Ta at the coincidence interface of Ru(0001) with β-Si3N4(0001), one solute atom per 1.58 nm², matched at 25:3 surface cells, rotated by 30°, Si3N4 strained by 2.6% and 2.6% / RPBE (remark: the same calculation in r2SCAN missed its lab check; an idealized interface, with no sites tried inside the Si3N4; includes a transfer of charge that parted faces wouldn't have) / Δ(2γ_int) per solute atom in the Rice-Wang model, solute on the Si3N4 fracture surface (negative = embrittling) 2.14 eV
bare TiN(100), reaction Mo(C6H6)2 → C12H11Mo* + H* (by C-H scission, on the surface's metal atoms) at a full inhibitor layer of acetic acid (bound by AcOH → C2H3O2* + ½ H2; 5.6 per nm²), 1.78 nm² cell, gas at 10 Pa / transition-state theory on rev-vdW-DF2//r²SCAN+rVV10 (remark: not checked against measurements; a structure isn't fully relaxed; from a constrained structure, not a true saddle; the final products' energy is unknown; with estimated vibrations) / log10 of the net rate per site in s⁻¹ at 150 °C, ignoring competing reactions -50.5 / log10 of the net rate per site in s⁻¹ at 250 °C, ignoring competing reactions -40.8 / log10 of the net rate per site in s⁻¹ at 350 °C, ignoring competing reactions -34.2
H atom loss from gaseous HfH2 to form HfH / CCSD(T)//ωB97X-D3(BJ) (remark: not checked against measurements) / bond dissociation energy at 0 K 2.83 eV
(100) crystal plane of beta-phase ZrF4, as a surface, reaction Zr* + F* + HI(g) → ZrI* + HF(g) at a top Zr atom (originally bonded to 6 F), 1.54 nm² surface cell / RPBE//r²SCAN+rVV10 (remark: not checked against measurements) / reaction energy for uptake of the ligand 0.59 eV
CO_ads → C_ads + O_ads on Rh(111) (C precoverage = 4.0 nm⁻²), surface cell area 1.01 nm² / harmonic transition-state theory on r²SCAN+rVV10//rev-vdW-DF2 (remark: the same calculation in rev-vdW-DF2 missed its lab check on clean surfaces' barriers; the layer rearranges into a higher form than its reference, and a lower one may exist; the slab's lower magnetic state isn't used) / log₁₀ of the forward rate constant k_f (s⁻¹) at 200 °C -23.8 / log₁₀ of the forward rate constant k_f (s⁻¹) at 300 °C -17.6 / log₁₀ of the forward rate constant k_f (s⁻¹) at 400 °C -13.2 / lg(k_rev/s⁻¹) at 300 °C, site-normalised, unit coverages -2.5 / log10 of the reactive sticking coefficient at 300 °C, neglecting site blocking by the layer -15.8
Ru2P (Pnma), crystal structure from r2SCAN, cell edges b, a, c in order of increasing length / LAK / Sharvin conductance per unit area through the (111) plane 0.320 ×10¹⁵ S/m²
amorphous ternary oxide containing indium and zinc in a mole ratio of 1 to 5, Zn atom (bonded to 4 O; 3.53 Å from the defect) at an O vacancy (charge 0; the missing O was bonded to 1 In and 3 Zn; nearest metals Zn at 1.6 Å, Zn at 1.7 Å, In at 2.2 Å, Zn at 2.6 Å and Zn at 3.1 Å) / LAK on r²SCAN geometries (remark: such values missed their lab check; a learned potential made the glass) / zinc-67 quadrupolar coupling C_Q 15.0 MHz
rutile-phase TiO2 with 5 substitutional Ge on the Ti sublattice per 8-formula-unit supercell, one quasi-random cell, stress-free, space group Immm, the ideal rutile cell's axes a ≤ b / DFT (PBEsol) (remark: the same calculation in r2SCAN+rVV10 missed its lab check; undoped rutile TiO2 comes out much too soft) / frequency of the soft mode polarized along a 61 cm-1 / b-axis soft-mode frequency 61 cm-1 / frequency of the soft mode polarized along c 376 cm-1 / soft-mode fraction of the ionic dielectric tensor component ε_ion,aa 0.23 / soft-mode dielectric strength normalised to the sum over all polar phonons (E ∥ b) 0.23 / fractional soft-mode contribution to ε_ion along c 0.87
ZB GaAs, interstitial O / DD-RSH-CAM (remark: a lower state may be missing; a further charge may be stable; this method missed its lab check) / highest stable charge state 0.00 e / minimum stable charge q_min -2 e
tetragonal-phase (P4mm) PbZr0.5Ti0.5O3(001) with SrO-terminated SrNbO3(001) top and bottom contacts shorted together, 17 cation planes thick, ending in (Zr,Ti)O2, ordered alloy, cubic perovskite SrNbO3 strained to fit the film, abrupt single-domain model / RPBE on r²SCAN+rVV10 geometries (remark: the same calculation in HSE06 missed its lab check; sensitive to the k-mesh; carriers spilled into the film in r2SCAN+rVV10, so barriers and fields reflect a pinned band edge, not the interface) / E_C − E_F at the interface that the polarisation points away from 0.36 eV / electron injection barrier at the electrode to which the polarization points -0.44 eV / hole barrier Φ_h at the interface with negative bound polarization charge 2.14 eV / Schottky barrier for holes Φ_Bp (P toward the contact) 2.94 eV
cleavage of the WCl5–NCO bond in gas-phase WCl5(NCO) / ωB97M-V//ωB97X-D3(BJ) (remark: not checked against measurements; far from the other functionals) / bond dissociation energy at 0 K 2.33 eV
amorphous InGaZnO4 with a low mass density of 5.24 g cm⁻³, In atom (bonded to 5 O; to 6 O without the defect; 3.94 Å from the defect) at an O vacancy holding one H (charge -1; as H on metal; the missing O was bonded to 1 Ga and 2 Zn; nearest metals Zn at 1.6 Å, Ga at 1.7 Å, Zn at 2.1 Å, Zn at 2.8 Å and Zn at 3.7 Å) / LAK on r²SCAN geometries (remark: such values missed their lab check, which had only other elements; a learned potential made the glass; it may ionize in a larger cell; metals trap two of the electrons, and in HSE06 such forms are almost never as stable as charge +1; the sign means little, as η is near 1) / C_Q(¹¹⁵In) 317 MHz
loss of H⁻ from SbHBr on gas-phase electron attachment to leave neutral SbBr / PBE0-D3(BJ)//ωB97X-D3(BJ) (remark: not checked against measurements) / thermodynamic threshold (T = 0 K) 1.85 eV
insertion reaction RhH(CO)4 + SiH2 → Rh(SiH3)(CO)4 in the gas phase / r²SCAN-D4//ωB97X-D3(BJ) (remark: the same calculation in ωB97M-V missed its lab check on activation energies; a lower saddle may exist) / H(TS) − ΣH(isolated starting reactants) at 298 K for step 1 of 2 on the singlet path -56.4 kJ mol⁻¹
free pair of neutral rhodium and cadmium atoms, head-on impact, CM-frame energies, lowest electronic state obtained / scalar-relativistic Hartree-Fock (remark: not checked against measurements) / internuclear separation at closest approach for E = 1 eV 2.323 Å / internuclear separation at closest approach for E = 3 eV 2.087 Å / internuclear separation at closest approach for E = 10 eV 1.796 Å / internuclear separation at closest approach for E = 30 eV 1.513 Å / internuclear separation at closest approach for E = 100 eV 1.206 Å / internuclear separation at closest approach for E = 300 eV 0.943 Å
α-quartz SiO2 (P3221), Al on the Si site adjacent to a vacant O site, lowest formation energy configuration for each q / HSE06 hybrid DFT (remark: energies and stresses disagree on it; not checked against measurements) / relaxation volume of the defect with charge -1, electron chemical potential at the VBM 4.9 Å³ / defect relaxation volume in charge state -1 at E_F = E_CBM -12.0 Å³
free pair of neutral silver and tellurium atoms, state: lowest found, energy reference: free atoms / scalar-relativistic Hartree-Fock (remark: not checked against measurements) / pair potential V(r) at r = 0.35 Å 9145.8 eV / pair potential V(r) at r = 0.4 Å 6346.3 eV / pair potential V(r) at r = 0.45 Å 4609.2 eV / pair potential V(r) at r = 0.5 Å 3437.2 eV / pair potential V(r) at r = 0.6 Å 1961.5 eV / pair potential V(r) at r = 0.7 Å 1137.6 eV
PH3* dissociation to PH2* + H* over the Ru/Si-terminated CsCl-type RuSi(110) slab / harmonic transition-state theory on r²SCAN+rVV10//rev-vdW-DF2 (remark: the same calculation in rev-vdW-DF2 missed its lab check on barriers; the saddle is mainly another motion than the bond's breaking) / log₁₀ of the forward rate constant k_f (s⁻¹) at 200 °C 9.4 / log₁₀ of the forward rate constant k_f (s⁻¹) at 300 °C 9.8 / log₁₀ of the forward rate constant k_f (s⁻¹) at 400 °C 10.1 / lg(k_rev/s⁻¹) at 300 °C, site-normalised, unit coverages 8.5 / reactive sticking coefficient at 300 °C (log10) 0.0
the fcc Cu(111) / 15 atomic planes of Ta-terminated rock-salt TaN(111) / fcc Cu(111) junction, listed from the bottom up, matched at 13:9:13 surface cells, strained by up to 1.5%, each crystal's close-packed rows turned from the last one's by 14° then 14°, the two leads twinned / RPBE (remark: the same calculation in r2SCAN missed its lab check; an idealized interface) / adhesion strength as work of adhesion, TaN to overlying Cu 3.33 J m-2
aqueous cleavage of the Si-F bond of Si(OSiH3)3-F (a cluster model of fluorinated SiO2) by water, in neat water with 3 additional explicit waters, associative route / ωB97M-V/SMD//B3LYP-D4 (remark: this method missed its lab check) / electronic energy change on forming the reactant complex from the isolated reactants -32.6 kJ mol⁻¹ / electronic energy of TS1 (Si–O bond formation) relative to the isolated reactants -10.7 kJ mol⁻¹ / electronic energy of intermediate 1 (adduct) referenced to the infinitely separated reactants -26.8 kJ mol⁻¹ / electronic energy of TS2 (3 H transfers) relative to the separated reactants 7.9 kJ mol⁻¹ / ΔE_el(separated reactants → adduct IM2) -9.1 kJ mol⁻¹ / E_elec(TS3, H transfer) − ΣE_elec(isolated reactants) -3.4 kJ mol⁻¹
amorphous ternary oxide containing indium and zinc in a mole ratio of 1 to 1, O atom (bonded to 3 In and 1 Zn; 3.87 Å from the defect) at interstitial H (charge -1; as a hydroxyl; nearest metals In at 2.6 Å, In at 2.6 Å, Zn at 2.7 Å, In at 2.7 Å and Zn at 2.7 Å) / r2SCAN meta-GGA (remark: not checked against measurements; a learned potential made the glass; the structure isn't a minimum in HSE06; it may ionize in a larger cell; metals trap two of the electrons, and in HSE06 such forms are almost never as stable as charge +1; includes a lasting rearrangement of the glass; without the cell's charged background, about 0.2 eV higher per unit of positive charge; with the core hole its sign may differ) / O 1s XPS binding energy shift (initial-state approximation) referenced to the mean of all O sites in the defect-free film 0.29 eV / initial-state oxygen 1s core-electron binding energy minus that of the same atom without the defect -0.25 eV
bare monoclinic WO3(001), ordered monolayer of the alcohol C4H10O (R-OH → RO* + H*, R = butyl, H* on a surface anion), 1.84 molecules per nm², 1 per cell / rev-vdW-DF2 (remark: not checked against measurements; protons moved, so the layer isn't quite the equation's product) / grafting energy per molecule from the vapour onto the ungrafted surface (favourable when negative) -1.45 eV / reaction energy per unit area relative to the uncoated surface and gas-phase molecules (negative = favorable) -2.7 eV/nm²
interstitial F in amorphous In-Zn oxide (In:Zn = 1:3), at a site where it rests at charge -1 as a fluoride ion, with F bonded to Zn at 2.04 Å, Zn at 2.11 Å, In at 2.56 Å, Fermi level at the conduction band minimum, against ½F2 / r2SCAN meta-GGA (remark: a learned potential made the glass; not checked against measurements; one site in one model) / E_form, charge state -1 -3.09 eV
amorphous HfO2 on an amorphous Al2O3 substrate, Hf atom (bonded to 6 O at 2.00 to 2.44 Å and 1 Hf at 3.60 Å; 1.9 Å from the defect's centre; 3.7 Å into the amorphous HfO2 from the interface) at an O vacancy (charge 0; 4.1 Å into the amorphous HfO2 from the interface) in a stack / PBEsol ΔSCF on HSE06 geometries (remark: atoms' shifts narrowly missed their lab check; one small model of the interface; the frozen core made Hf's shifts 21% too large in test molecules) / Hf 4f core-level shift relative to the same atom in the defect-free structure -0.61 eV / Hf 4f ΔBE, initial-state part (with defect minus without, same atom) -0.09 eV / final-state contribution to the Hf 4f core-level shift relative to the same atom without the defect -0.52 eV
hydroxylated m-ZrO2(-111) with 4.5 × 10¹⁴ bridging OH/cm², reaction [C6H5N]H* + HfCl4 → [C6H5N]HfCl3* + HCl at a full inhibitor layer of aniline (bound by aniline + OH* → C6H6N* + H2O; 2.3 per nm²), less one molecule per cell,, 1.33 nm² supercell, gas pressure 10 Pa / transition-state theory on ωB97M-V//r²SCAN+rVV10 (remark: not checked against measurements; a higher saddle may lie on the way; from a constrained structure, not a true saddle; with estimated vibrations) / log10 of the net rate per site in s⁻¹ at 150 °C, ignoring competing reactions -7.5 / log10 of the net rate per site in s⁻¹ at 250 °C, ignoring competing reactions -3.5 / log10 of the net rate per site in s⁻¹ at 350 °C, ignoring competing reactions -0.9
pristine W(110), WCl5 adsorbed on a full inhibitor layer of bis(dimethylamino)dimethylsilane (bound by SiMe2(NMe2)2 → SiC4H12N* + C2H6N*; 1.3 per nm²), 1.48 nm² supercell, gas pressure 10 Pa / transition-state theory on rev-vdW-DF2//r²SCAN+rVV10 (remark: not checked against measurements; it binds more strongly between the inhibitors; the adsorbed precursor is ionized, so this holds only at about one per cell; with estimated vibrations) / log10 of the equilibrium fractional coverage by the intact molecule at 400 °C, ignoring reactions -5.1
zinc blende GaN doped with Zr on 18.8% of cation sites, charge-compensated by cation vacancies on 6.25% of cation sites, cell and ions relaxed to zero stress, single Ga36Zr9N48 SQS cell / r2SCAN meta-GGA (remark: the same calculation in HSE06 missed its lab check) / computed band-gap energy (counting any defect levels) 1.76 eV
gaseous RuF4, name: ruthenium tetrafluoride / r²SCAN-D4//ωB97X-D3(BJ) / ΔE_elec(singlet − quintet) 0.98 eV / ΔE(quintet → triplet) excluding zero-point energy 0.69 eV
a single Cu adatom at a close-packed step of Ta(110) / RPBE / adsorption energy difference between the foot of the step and the terrace (step minus terrace, negative if the step is favored) -0.265 eV
amorphous oxide with a metal composition of In:Ga:Zn = 4:2:3, O atom (bonded to 1 In, 1 Ga and 1 Zn; 3.32 Å from the defect) at an O vacancy (charge 0; the missing O was bonded to 3 In and 1 Zn; nearest metals In at 1.9 Å, In at 2.2 Å, Zn at 2.3 Å, In at 2.3 Å and Zn at 3.2 Å) / r2SCAN meta-GGA (remark: such values missed their lab check; a learned potential made the glass; it may ionize in a larger cell) / ¹⁷O quadrupole coupling constant (C_Q) 3.68 MHz / electric field gradient asymmetry parameter 0.13
bare Mo(110), ordered monolayer of the phosphonic acid C18H39O3P (R-PO(OH)2 → RPO3H* + ½ H2, R = octadecyl), 4.09 molecules per nm², 2 per cell / rev-vdW-DF2 (remark: this kind of calculation missed its lab check) / monolayer thickness (top atom of the uncoated surface to top atom of the molecules, excluding H) 19.1 Å
GaN in the flat-layer P6_3/mmc-type hexagonal structure (planarity imposed), 8.33% of cation sites occupied by Sc, pinned to the wurtzite polymorph's (0001) surface mesh, biaxial in-plane strain of +1%, cation disorder from a single Ga44Sc4N48 SQS / DFT (PBEsol) (remark: not checked against measurements) / energy above the wurtzite film 438.9 meV per formula unit